compound; method; calculated smallest direct gap from G0W0 with spin-orbit coupling [eV]; calculated G₀W₀+SOC gap difference Eg(direct) − Eg(fundamental) [eV]
β-rubidium carbonate; G0W0@r²SCAN (with r²SCAN's spin-orbit coupling added); 6.67; 0.00